| Crystal | Symmetry | Functional | Remark | Formation energy [eV/atom] |
|---|---|---|---|---|
| P4N6O | Pnnm | MACE-MPA-0 (machine-learned potential) | - | -0.63 |
| Ta2WMo6 | C2/m | PET-OMat-S (machine-learned potential) | - | -0.10 |
| LaO2 | C2/m | RPA@r2SCAN | - | -3.09 |
| NbRhCoCu | F-43m | SCAN | doubtful: it includes the strain energy of another functional's geometry | -0.18 |
| Hf6PbAs2 | P3 | revTPSS | doubtful: it includes the strain energy of another functional's geometry | -0.54 |
| Nb2Rh | Fmmm | RPA@r2SCAN | - | -0.24 |
| NbRu2Ni | P4/mmm | MACE-MPA-0 (machine-learned potential) | - | -0.18 |
| FrRbNaSb | P-3m1 | PBEsol | - | -0.39 |